{"compound": "indium manganite", "space_group": "P63cm", "system": "600 K", "method": "r2SCAN+U", "median mean free path Λ of thermal energy carriers [nm]": 14, "median group velocity of heat-carrying phonons [km/s]": 3.3, "median lifetime of the phonons responsible for heat conduction [ps]": 3.3}
{"compound": "MgCdS2", "space_group": "I-42d", "system": "300 K", "method": "DFT-r2SCAN", "median mean free path Λ of thermal energy carriers [nm]": 230, "median group velocity of heat-carrying phonons [km/s]": 2.4, "median lifetime of the phonons responsible for heat conduction [ps]": 100}
{"compound": "MgAl2Se2S2", "space_group": "R-3m", "system": "600 K", "method": "r2SCAN+rVV10", "median mean free path Λ of thermal energy carriers [nm]": 27, "median group velocity of heat-carrying phonons [km/s]": 2.7, "median lifetime of the phonons responsible for heat conduction [ps]": 8.9}
{"compound": "RbCr5S8", "space_group": "C2/m", "system": "at 600 K", "method": "DFT-r2SCAN", "median mean free path Λ of thermal energy carriers [nm]": 7.0, "median group velocity of heat-carrying phonons [km/s]": 2.5, "median lifetime of the phonons responsible for heat conduction [ps]": 2.9}